bare Ta(110), C atom (bonded to 3 H and Si, and to Ta of the surface) of intact adsorbed SiMe3(NHSiMe3), coverage 0.81 per nm² by RPBE ΔSCF on r2SCAN+rVV10 geometries (remark: its lab check passed, but had no case like this) -> BE(C 1s) relative to the Fermi edge with single-line experimental calibration 284.07 eV
Si3N4 on polar Al0.25Ga0.75N surfaces, Si atom (bonded to 3 N at 1.79 to 1.86 Å and 1 Ga at 2.47 Å; 1.6 Å from the defect's centre; 0.8 Å into the amorphous Si3N4 from the interface at the N face (000-1) of Al0.25Ga0.75N) at an N vacancy (charge -1; 0.8 Å into the Al0.25Ga0.75N from the interface at the N face (000-1) of Al0.25Ga0.75N) in a stack by PBEsol ΔSCF on HSE06 geometries (remark: atoms' shifts narrowly missed their lab check; one small model of the interface; the frozen core made Si's shifts 12% too large in test molecules) -> Si 2p core-level shift with respect to the mean binding energy in the interior of a-Si3N4 without the defect -0.91 eV, initial-state part of ΔEB(Si 2p) w.r.t. the mean EB of interior sites in amorphous Si3N4 with the defect absent -0.31 eV, total minus initial-state Si 2p BE shift, both measured from the mean line inside the amorphous Si3N4 with the defect absent -0.60 eV
PtSi (platinum silicide) (space group Pnma), freestanding nanowire (growth direction [001], diameter 0.95 nm), 28 atoms per repeat, as Pt14Si14, 300 K, current along the wire by PBEsol on rescaled r2SCAN geometries (remark: not checked against measurements; partly reconstructed from the ideal cut) -> ballistic electrical conductance for a chemical potential shift of -0.2 eV 1.83 G₀, ballistic electrical conductance for a chemical potential shift of -0.1 eV 1.33 G₀, ballistic electrical conductance for a chemical potential shift of +0.1 eV 2.90 G₀, ballistic electrical conductance for a chemical potential shift of +0.2 eV 1.78 G₀
amorphous indium gallium zinc oxide with an atomic ratio of In:Ga:Zn = 3:1:1, In atom (bonded to 6 O; to 5 O without the defect; 3.29 Å from the defect) at an O vacancy holding one H (charge +1; as H on metal; the missing O was bonded to 2 In and 2 Zn; nearest metals Zn at 1.5 Å, In at 2.2 Å, In at 2.3 Å, Zn at 2.3 Å and Zn at 3.4 Å) by LAK on r2SCAN geometries (remark: such values missed their lab check, which had only other elements; a learned potential made the glass) -> ¹¹⁵In NQCC (C_Q) 278 MHz
Ru(0001) with no preadsorbed species, band of the rock of CH3 bonded to N (mixed with the antisymmetric N-C stretch of CH3 bonded to N; the 3rd highest in wavenumber of 3 such; 2 modes per cell) at the reacting site after the step SiMe3* → SiMe2* + Me* (earlier: SiMe3(NMe2) dissociates at its bond to NMe2), 1.0 nm² cell by r2SCAN+rVV10 (remark: such values missed their lab check in r2SCAN+rVV10; the product may have lower forms) -> harmonic vibrational frequency (intensity-weighted average) 1053 cm-1, harmonic vibrational frequency upon H-to-D isotopic substitution 817 cm-1
a-TiO2, reaction Ti-O + CH3OH → Ti-OCH3 + H-O of one molecule with one Ti-O bond, at one 1.93 Å bond picked for a low product, with the attacked Ti bonded to 5 O, and the leaving O to 2 Ti at an angle of 155° to the bond, in the product by r2SCAN+rVV10 (remark: a learned potential made the glass; other bonds change too; the attacked bond doesn't fully break) -> q_Bader(attacked Ti) 2.34 e, AIM charge on the departing oxygen atom -1.27 e, net Bader charge on the reacting molecule's O -1.16 e, Bader charge of the transferred hydrogen 0.66 e
beta-Ga2O3 (space group C2/m), N on O's site next to interstitial Li, charge 0, on the O site with 4 Ga at 1.87 to 2.07 Å, atom: Ga with 5 O at 1.89 to 2.20 Å, 1 N at 1.91 Å and 1 Li at 2.30 Å, 1.9 Å from the defect by PBEsol ΔSCF on r2SCAN geometries (remark: such values missed their lab check, which had only other elements) -> Ga 2p XPS chemical shift vs. the equivalent site in the defect-free crystal -0.13 eV, Ga 2p BE shift referenced to the mean over Ga sites in the pristine host -0.20 eV
hydroxylated monoclinic ZrO2(-111) surface (4.5 bridging OH/nm²), C atom (bonded to 3 H and S) of intact adsorbed MeSO3H, coverage 0.75 per nm² by r2SCAN+rVV10 (remark: at best metastable, as a reacted form is lower; a bond of the surface opens) -> carbon–hydrogen bond length 1.09 Å, carbon–sulfur bond length 1.75 Å, z − z(top heavy atom of the adsorbate-free surface) 2.9 Å
amorphous HfO2 surface with OH at an areal density of 6.7 nm⁻², surface O atom (bonded to H and Hf, and to Hf of the adsorbate; accepting an H bond from O, donating an H bond to O; 2.3 Å below the adsorbate-free surface's top heavy atom) beside the adsorbed product of the step O-H* + O-Hf(C5H5)(NMe2)2* → (O)2Hf(C5H5)(NMe2)* + HNMe2 (earlier: HfCp(NMe2)3 binds at O-H and loses NMe2 as HNMe2), coverage 0.84 per nm² by r2SCAN on r2SCAN+rVV10 geometries (remark: one small patch, and a learned potential made the glass; the product may have lower forms) -> ground-state partial charge on O from Bader analysis -1.31 e, Bader charge of O with the core hole (hole charge included) -0.82 e
O DB (two Al backbonds) + H near the a-Al2O3/ML-MoS2 interface, 1.3 Å into the amorphous Al2O3 from interface 1 by HSE06+D3(BJ) (remark: one site in one model; the defect moves or rebonds away from this site; includes a wider rearrangement of the stack; its depth differs with its charge; a lower structure may be missing; not checked against measurements) -> Eb relative to an isolated H atom (positive if bound), EF at the valence-band maximum of monolayer MoS2 4.09 eV
clean NiSi(010) (Pnma setting, b the shortest axis), surface Si atom (bonded to 4 Ni and Si, and to O of the adsorbate; level with the adsorbate-free surface's top heavy atom) beside intact adsorbed SiMe3(OH), coverage 0.89 per nm² by RPBE ΔSCF on r2SCAN+rVV10 geometries (remark: its lab check passed, but had no case like this; the thin slab distorts; the surface is metastable, as it has a lower form) -> BE(Si 2p3/2) relative to the Fermi edge with single-line experimental calibration 100.12 eV, binding energy offset of the silicon 2p3/2 photoemission peak from the substrate's own peak 0.45 eV
hydroxylated (0001) surface of wurtzite ZnO with 5.6 bridging OH groups per nm², Ga atom (in C4H10Ga; bonded to 2 C, and to 2 O of the surface) of reacted GaEt3 (split into C4H10Ga (on O) and C2H5 (on Zn)), coverage 0.92 per nm² by HSE06 ΔSCF on r2SCAN+rVV10 geometries (remark: its lab check passed, but had no case like this; the slab has an unscreened polarization field; the slab's own field lowers the top's lines by roughly 0.2 eV against the substrate's; its calibration, in a metal, may not carry over; other products may be lower) -> Ga 2p3/2 core ionization energy (relative to the vacuum level of the surface with no adsorbate, calibrated using one experimental peak) 1119.77 eV
SiH3SiH2 at Si-terminated WSi2(112) (tetragonal polymorph) precovered by 4.0 N(CH3)2 per nm², 1.24 nm² cell by optB88-vdW//rev-vdW-DF2 (remark: the same calculation in rev-vdW-DF2 missed its lab check on clean surfaces) -> energy of formation from SiH4(g) and H2(g) -0.52 eV, change in adsorbate binding energy from the clean surface (positive = weakened, negative = strengthened) 0.45 eV
amorphous indium gallium zinc oxide with an atomic ratio of In:Ga:Zn = 1:4:1, Ga atom (bonded to 4 O at 1.81 to 1.89 Å), defect-free, quenched sample 6 by LAK on r2SCAN geometries (remark: such values missed their lab check; a learned potential made the glass) -> ⁷¹Ga quadrupolar coupling constant C_Q -11.3 MHz
zinc cluster (n = 2) on a bare theta-phase TaN(0001) substrate with an tantalum-terminated surface, lowest form found, unreacted with the surface by PBEsol (remark: the same calculation in r2SCAN+rVV10 missed its lab check) -> energy gain per atom on clustering of isolated adatoms (positive if clustering is favorable) -0.02 eV, E_detach (one atom to an isolated adatom) -0.05 eV, E_f/atom, referenced to the bulk metal -0.46 eV, binding energy per atom relative to free atoms (positive = bound) 2.05 eV
bare (110)-oriented tungsten surface, surface W atom (bonded to H and 10 W; level with the adsorbate-free surface's top heavy atom; one of 2 alike) beside the adsorbed product of the step SiH3(NiPr2) → SiH3* + NiPr2*, coverage 0.88 per nm² by r2SCAN ΔSCF on r2SCAN+rVV10 geometries (remark: its lab check passed, but had no case like this; the product may have lower forms) -> BE(W 4f7/2) relative to the Fermi edge with single-line experimental calibration 31.04 eV, binding energy offset of the tungsten 4f7/2 photoemission peak from the substrate's own peak -0.35 eV, initial-state component of the W 4f7/2 binding energy shift with respect to the substrate line -0.18 eV, W 4f7/2 final-state shift vs. the substrate line -0.17 eV